First-principles data

Ni/Cu(100) (single adatom, 3% biaxial tensile strain) / r2SCAN+rVV10 / energy change on exchange with a surface atom: -0.300 eV